First-principles data

With LDA, we obtain for a (001) film of PbSe (t ≈ 9 Å, outermost Pb atoms replaced with Mg) an electron work function of 5.08 eV. With r2SCAN+rVV10, we obtain for the (11-20) face of hexagonal MoN2Ru in P6_3/mmc, no. 194 (7.1 Å thick film) an electron work function of 4.67 eV. With PBE, we obtain for a (100) film of ordered W0.4Mo0.6 (≈13-Å-thick layer, film plane {211} in the underlying cubic frame) an electron work function of 4.11 eV. With LDA, we obtain for a (311) film of Sr (about 8 Å thick, with Ca for the outermost Sr) an electron work function of 2.70 eV.